Computed values

## Na2Mn2AsSb (P4mm), Cu substituting for Mn, 25% Cu
PBEsol results
remark: not the ground state
density of states within about 0.4 eV of the Fermi energy: 0.595 states/eV per atom
spin polarisation near the Fermi level: -12.38 %
net spin magnetisation per cell: 11.33 Bohr magnetons
largest atomic spin magnetic moment: 3.506 Bohr magnetons

## CoPtNi (P3m1)
PBEsol results
density of states within about 0.2 eV of the Fermi energy: 1.158 states/eV per atom
Fermi velocity averaged over the Fermi surface: 3.314 10⁵ m/s
spin polarisation near the Fermi level: -70.02 %
largest atomic spin magnetic moment: 1.800 Bohr magnetons

## Nb3C2 (P4/mbm)
PBEsol results
density of states within about 0.4 eV of the Fermi energy: 0.446 states/eV per atom

## zinc-blende CdSe, substitutional As impurity at the Se site (As_{Se}), 1/16 substitution
PBEsol+D3 results
remark: doubtful: it includes the strain energy of another functional's geometry
ΔE_sub: 2.07 eV